First-principles data

β-Si3N4(0001) with 6.0 NH2 and 6.0 NH per nm², etch step (*N)2(*NH)Si(CH3) + HF(g) + H2O(g) → (*N)2SiF(CH3)···*NH2 + H2O(g) (HF adding across the Si-N back bond (to *NH), with H2O as the proton's relay), 1.50 nm² cell | HSE06-D3(BJ)//r2SCAN+rVV10 with a ωB97M-V cluster correction (remark: r2SCAN+rVV10 missed its lab check on barriers; a proton is already shared or passed in the adsorbed state) | reaction barrier measured from the adsorbed initial state: 1.27 eV
Si(111), with one H on each top Si atom, etch step (*Si)3Si(OCH3) + HCl(g) → (*Si)2SiCl(OCH3) + *SiH (HCl breaking the Si-Si back bond), 1.15 nm² cell | HSE06-D3(BJ)//r2SCAN+rVV10 with a CCSD(T) cluster correction (remark: r2SCAN+rVV10 missed its lab check on barriers) | reaction barrier measured from the adsorbed initial state: 2.09 eV | energy of the transition state with respect to the infinitely separated reactants: 1.80 eV | back-reaction barrier: 1.86 eV
otherwise clean pseudomorphic Si0.5Ge0.5(001)-2×1 on Si (−2.0% in-plane strain), reaction SiH2Cl* → SiH2* + Cl* (decomposition of an adsorbed fragment; the group's Cl moves to a surface Si atom that is three or more bonds from its site, and its Si atom bonds to a surface Si atom that is two bonds from its site) at the two atoms of one dimer (Si-SiH2Cl and Si-Cl), 2.36 nm² slab cell | HSE06-D3(BJ)//r2SCAN+rVV10 (remark: r2SCAN+rVV10 missed its lab check on barriers; a state with two lone dangling bonds may have a lower, spin-polarized form; one random arrangement of the alloy; the reference surface relaxed to a lower form) | energy barrier: 0.60 eV | reverse barrier height Eb,rev: 1.05 eV
clean InAs(001)-(2×4)β2, reaction GaCl3(g) → GaCl2* + Cl* (dissociative adsorption) at the two atoms of one dimer (bare As and bare As), first-layer dimer, supercell area 2.96 nm² | HSE06-D3(BJ)//r2SCAN+rVV10 (remark: r2SCAN+rVV10 missed its lab check on barriers; a lower path may exist) | activation energy with respect to the adsorbed reactant: 2.06 eV | ETS − E(separated reactants): 0.14 eV | reverse barrier height Eb,rev: 0.00 eV
hydroxylated α-cristobalite SiO2(101) (single silanols, 4.9 OH/nm²), reaction O-H* + SiH2Me2 → O-SiHMe2* + H2 (first ligand exchange), periodic cell with a 1.63 nm² cross section | rev-vdW-DF2//r2SCAN+rVV10 (remark: r2SCAN+rVV10 missed its lab check on barriers) | ΔE‡ relative to the adsorbed reactants: 1.52 eV | barrier height measured from the separated reactants: 1.15 eV | reverse activation barrier Ea,r with respect to the adsorbed products: 2.36 eV | overall activation energy (maximum energy increase from any state to any later state, including desorption): 1.52 eV
hydroxylated monoclinic HfO2(-111) with 2.3 terminal and 2.3 bridging OH/nm², reaction O-H* + ZrCl4 → O-ZrCl3* + HCl (first ligand exchange), 1.31 nm² slab cell | rev-vdW-DF2//r2SCAN+rVV10 (remark: r2SCAN+rVV10 missed its lab check on barriers; a lower path may exist; other bonds change too) | activation energy with respect to the adsorbed reactant: 1.06 eV | overall activation energy, largest rise from any state to a later one, with desorption included: 1.08 eV
clean monoclinic ZrO2(001) surface, etch step *Zr + *OH + HBr(g) → *Zr-Br + H2O(g) (HBr turning OH into H2O; once the site has reacted with 1 HBr), periodic slab with a lateral area of 1.07 nm² | rev-vdW-DF2//r2SCAN+rVV10 (remark: not checked against measurements; a lower path may exist; the barrier may be largely the molecule's release from another site; the path doesn't form the gaseous product; the surface is metastable, as it has a lower form) | reaction barrier measured from the adsorbed initial state: 0.68 eV | energy of the transition state with respect to the infinitely separated reactants: 0.25 eV
α-Al2O3(0001), hydroxylated, 15.3 bridging OH groups/nm², reaction O-H* + (O)2Al(OiPr)* → (O)3Al* + iPrOH (later ligand exchange; following O-H* + AlMe2(OiPr) → O-AlMe(OiPr)* + CH4 and then O-H* + O-AlMe(OiPr)* → (O)2Al(OiPr)* + CH4; the grafted Al is bonded to two O and one OH of the surface), 1.37 nm² slab cell | ωB97M-V//r2SCAN+rVV10 (remark: r2SCAN+rVV10 missed its lab check on barriers) | energy barrier: 0.83 eV | Eb,rev referenced to the adsorbed products: 0.43 eV | overall activation energy, largest rise from any state to a later one, with desorption included: 1.89 eV